Simulation summary

InGaZnO4 (R3m) with Pb on 11.1% of the In sites (1.4×10²¹ cm⁻³) (crystal with Ga and Zn in separate layers, periodic array of neutral dopants, at the undoped r2SCAN lattice, no spin-orbit coupling) was studied in LAK on r²SCAN geometries (remark: not checked against measurements; its carriers are neither clearly free nor bound; the conduction band edge is ill-defined), where its shift of the lowest majority-spin component of the split CBM relative to the undoped CBM equals -0.955 eV, its lowest majority-spin CBM sublevel spectral weight equals 50 %, its ΔE on doping (2nd-lowest sublevel of the split CB edge, majority spin) equals 0.674 eV and its percentage spectral weight of the second-lowest split CBM level, majority-spin channel equals 49 %.
Within r2SCAN, cubic SrTiO3 (Pm-3m) with W on 3.7% of the Ti sites (6.2×10²⁰ cm⁻³) (periodic array of neutral dopants, at the undoped r2SCAN lattice, no spin-orbit coupling) (remark: not checked against measurements) is found to have a shift of the lowest split CBM level upon doping of -0.046 eV, a spectral weight of the lowest level formed by splitting of the conduction band edge Ec of 70 %, a doping-induced energy shift of the second level from the bottom of the split CB edge manifold of 0.114 eV and a spectral weight of the second-lowest sublevel of the split CBM of 28 %.
Within LAK on r²SCAN geometries, 4H-SiC (P63mc) doped with magnesium to 3.0×10²¹ cm⁻³ (6.25% of the silicon sites) (periodic array of neutral dopants, site beside 4 C (quasi-cubic), at the undoped r2SCAN lattice, site symmetry 3m, no spin-orbit coupling) (remark: not checked against measurements; another form is close in energy, and other methods may prefer it) is found to have a ΔE on doping of the lowest split CBM level (minority spin) of -0.017 eV, a spectral weight, lowest split CBM level (minority spin) of 61 %, a shift due to doping of the second-lowest minority-spin level arising from the splitting of the conduction band minimum (CBM) of 0.340 eV and a spectral weight of the second-lowest CBM-derived level (minority spin) of 31 %.
Within TASK on r²SCAN geometries, Pb-doped InGaZnO4 (R3m, 25% of Zn sites substituted, 3.1×10²¹ cm⁻³) (crystal with Ga and Zn in separate layers, periodic array of neutral dopants, at the undoped r2SCAN lattice, site symmetry m, no spin-orbit coupling) (remark: not checked against measurements; the host is distorted throughout the cell; the conduction band edge is ill-defined) is found to have a shift of the lowest split CBM level upon doping of -2.008 eV, a spectral weight of the lowest level formed by splitting of the conduction band edge Ec of 40 %, a doping-induced energy shift of the second level from the bottom of the split CB edge manifold of 0.810 eV and a spectral weight of the second-lowest sublevel of the split CBM of 57 %.
Within HSE06 on r²SCAN geometries, As-substituted β-Ga2O3 (C2/m, As on Ga sites, As/(As+Ga) = 4.17 at.%, 1.6×10²¹ cm⁻³) (periodic array of neutral dopants, site beside 6 O, at the undoped r2SCAN lattice, site symmetry m, no spin-orbit coupling) (remark: not checked against measurements; another form is close in energy, and other methods may prefer it; the conduction band edge is ill-defined) is found to have a shift of the lowest split CBM level upon doping of -2.444 eV, a spectral weight of the lowest level formed by splitting of the conduction band edge Ec of 19 %, a doping-induced energy shift of the second level from the bottom of the split CB edge manifold of 0.359 eV and a spectral weight of the second-lowest sublevel of the split CBM of 79 %.
Within r2SCAN, Fd-3m diamond doped to a level of 2.8×10²¹/cm³ by replacing 1.56% of its C with Bi (periodic array of neutral dopants, at the undoped r2SCAN lattice, no spin-orbit coupling) (remark: not checked against measurements; its carriers are neither clearly free nor bound) is found to have a shift of the lowest split CBM level upon doping of -0.266 eV, a spectral weight of the lowest level formed by splitting of the conduction band edge Ec of 40 %, a doping-induced energy shift of the second level from the bottom of the split CB edge manifold of -0.158 eV and a spectral weight of the second-lowest sublevel of the split CBM of 46 %.
3C-SiC:S (F-43m, [S] = 1.5×10²¹ cm⁻³, 3.12% of Si sites) (periodic array of neutral dopants, at the undoped r2SCAN lattice, site symmetry 3m, no spin-orbit coupling) was studied in LAK on r²SCAN geometries (remark: not checked against measurements; the conduction band edge is ill-defined), where its shift of the lowest split CBM level upon doping equals -1.065 eV, its spectral weight of the lowest level formed by splitting of the conduction band edge Ec equals 11 %, its doping-induced energy shift of the second level from the bottom of the split CB edge manifold equals 0.040 eV, its spectral weight of the second-lowest sublevel of the split CBM equals 66 %, its energy shift due to doping of the third-lowest-lying level of the split conduction band bottom equals 0.371 eV and its percentage spectral weight of the third-lowest split CBM level equals 10 %.
1.56 at.% S-substituted Ge (Fd-3m, impurity density 6.8×10²⁰ cm⁻³) (periodic array of neutral dopants, at the undoped r2SCAN lattice, no spin-orbit coupling, conduction band edge taken at L) was studied in TASK on r²SCAN geometries (remark: not checked against measurements; its carriers are neither clearly free nor bound), where its shift of the lowest split CBM level upon doping equals -0.777 eV, its spectral weight of the lowest level formed by splitting of the conduction band edge Ec equals 12 %, its doping-induced energy shift of the second level from the bottom of the split CB edge manifold equals -0.091 eV, its spectral weight of the second-lowest sublevel of the split CBM equals 7 %, its energy shift due to doping of the third-lowest-lying level of the split conduction band bottom equals -0.043 eV and its percentage spectral weight of the third-lowest split CBM level equals 72 %.